Calculated properties

MS2 predicts that Cs$_{2}$W$_{3}$O$_{12}$Te (P6$_{3}$, No. 173) has a bulk elastic modulus of 53 GPa. Experiment gives NiO (Fm-3m) an ordered moment of 1.9 μB (for Ni). B3LYP gives bunsenite (nickel oxide) a spin magnetic moment μ$_{S}$ on the nickel atom of 1.64 Bohr magnetons.